Within HSE06-D3(BJ)//r2SCAN+rVV10, the reaction Ge-H* + AsH3 → Ge-AsH2* + H2 on dimerized (100) face of Si₀.₅Ge₀.₅ (2×1 reconstruction, every dimer atom singly H-terminated) (1.22 nm² supercell) (remark: r2SCAN+rVV10 missed its lab check on barriers; one random arrangement of the alloy) is found to have an activation barrier from the adsorbed state of 2.00 eV and a TS energy relative to separated reactants of 1.64 eV.
A Ge atom (bonded to 3 Si at 2.38 to 2.39 Å and 1 Ge at 2.43 Å; 7.7 Å into the Si0.75Ge0.25 from the interface) in a stack of SiO₂/Si₀.₇₅Ge₀.₂₅(001) strained to Si was studied in PBEsol ΔSCF on HSE06 geometries (remark: atoms' shifts narrowly missed their lab check; one small model of the interface; the alloy is an ordered stand-in), where its Ge 2p CLS vs. mean BE inside Si₀.₇₅Ge₀.₂₅ equals 0.00 eV, its Ge 2p BE shift due to initial-state effects, relative to the average BE inside the Si₀.₇₅Ge₀.₂₅ equals 0.00 eV and its total minus initial-state Ge 2p core-level shift (both relative to the mean line inside the Si₀.₇₅Ge₀.₂₅) equals 0.00 eV.
The etch step HBr(g) → Br (held as an anion, near the surface but with no covalent bond to it) + H (on 1 O) (HBr splitting its H-Br bond, starting over Hf and O) on OH-terminated a-HfO₂, 6.7 OH/nm² (1.19 nm² surface cell) was studied in ωB97M-V//r2SCAN+rVV10 (remark: not checked against measurements; one patch of a glass that a learned potential made), where its adsorption energy before reaction (negative if bound) equals -0.33 eV and its reaction energy from the separated reactants to the product equals -1.20 eV.
Within HSE06 + one-dimensional multiphonon theory, substitutional Ge on the N site (GeN) in β-silicon nitride (P6₃/m, hexagonal) (3-fold Si-coordinated N site, mean distance 1.73 Å, total magnetic moment 0 μB for q = +1 and 1 μB for q = 0) (remark: one charge is never the lowest (negative U); from an extrapolated curve; other routes probably dominate; depends on where the coupling is taken; such values missed their lab check badly, and real capture can be far faster) is found to have an electron-capture cross section of the +1 charge state at 300 K, direct multiphonon process of 4.9e-15 cm², an electron-capture cross section of the +1 charge state at 150 K, direct multiphonon process of 5e-15 cm², an electron-capture cross section of the +1 charge state at 450 K, direct multiphonon process of 6.1e-15 cm², an electron trapping coefficient at 300 K via direct multiphonon emission, trap charge state +1 prior to capture of 6.7e-08 cm³/s and an Ea of the electron capture cross section around 300 K, defect initially in charge state +1 of 0.01 eV.
the NH₃* + F* -> NH₂* + HF* step on the Si-terminated CoSi₂(111) slab was studied in harmonic transition-state theory on rev-vdW-DF2 (remark: this method missed its lab check on barriers), where its base-10 logarithm of the per-site reverse rate constant in s⁻¹ at 300 °C and unit coverages equals 9.2.
Within transition-state theory on PBEsol with r2SCAN+rVV10's prefactor, a single Cu adatom on two layers of pseudomorphic Pd on Ru(0001) (remark: not checked against measurements; the added element's arrangement is assumed) is found to have a hop frequency per pathway in the easiest direction at 25 °C of 2.7e+10 s⁻¹ and a hop frequency per pathway in the easiest direction at 100 °C of 6.6e+10 s⁻¹.
Within r2SCAN+rVV10//rev-vdW-DF2, the reaction CH₂CH(CH₂)O* + O* → CH₂CH(CH)O* + OH* on the Mo(321) surface (remark: not checked against measurements) is found to have a surface reaction energy ΔE, each adsorbate in its own cell of 0.64 eV.
gaseous Ti(NHMe)4 (name: tetrakis(methylamido)titanium) was studied in binary-encounter-Bethe (BEB) theory on Hartree-Fock orbitals with an ωB97M-V threshold (remark: not checked against measurements; Hartree-Fock's electronic state may differ from DFT's), where its ⟨σ_ion v⟩ for Maxwellian electrons at kT_e = 2 eV equals 1.1e-15 m³/s, its ⟨σ_ion v⟩ for Maxwellian electrons at kT_e = 3 eV equals 6.6e-15 m³/s, its ⟨σ_ion v⟩ for Maxwellian electrons at kT_e = 5 eV equals 3.6e-14 m³/s and its ⟨σ_ion v⟩ for Maxwellian electrons at kT_e = 10 eV equals 1.8e-13 m³/s.
Within r2SCAN-D4//PBE0-D3(BJ), the gas-phase reaction PH2(SiH3) → PH + SiH4 (remark: not checked against measurements) is found to have a heat of reaction at 298 K (ΔH, negative if exothermic) of 234.5 kJ/mol.
Within ωB97M-V/SMD//B3LYP-D4, the second transition state in the aqueous cleavage of the Si-Si bond of SiF-Si under the dimer of a nine-atom cage cut from Si(100) and capped with H (a cluster model of silicon) by HF (3 further explicit waters, etchant at 1 mol/L, associative path; at this point: Si-Si breaks and H transfer) is found to have a Wiberg bond order (WBO) of the silicon–silicon bond to the leaving group of 0.14, an intrinsic atomic orbital partial charge on the central silicon atom of 1.13 e and an IAO atomic charge on the departing Si atom of -0.31 e.
The reaction Hf(NMe2)4 → C8H23HfN4* + H* (by C-H scission, on the surface's metal atoms; Hf(NMe2)4 = tetrakis(dimethylamido)hafnium) at a full inhibitor layer of aniline (bound by aniline → C6H6N* + ½ H2; 4.5 per nm²) on bare TiN(100) slab (1.78 nm² supercell) was studied in optB88-vdW//r2SCAN+rVV10 (remark: not checked against measurements; from a constrained structure, not a true saddle), where its TS energy relative to separated reactants equals 2.59 eV and its change in transition-state energy on inhibition, inhibited minus uninhibited, most favourable site on each surface equals 4.36 eV.
Within LAK ΔSCF on r2SCAN geometries, a Zn atom (neighbours O at 1.80, 1.87 and 2.01 Å; nearest metal In at 2.81 Å; 2.45 Å from the defect) at an O vacancy (charge +2; the missing O was bonded to 3 In and 1 Zn; nearest metals In at 2.1 Å, In at 2.2 Å, Zn at 2.4 Å, In at 2.8 Å and Zn at 3.5 Å) in amorphous mixed oxide of indium, gallium and zinc in the atomic proportions 1:1:2 (remark: not checked against measurements; a learned potential made the glass; includes a lasting rearrangement of the glass; without the cell's charged background, about 0.2 eV higher per unit of positive charge) is found to have a ΔEB(Zn 2p) with respect to the pristine-film Zn average of 0.64 eV.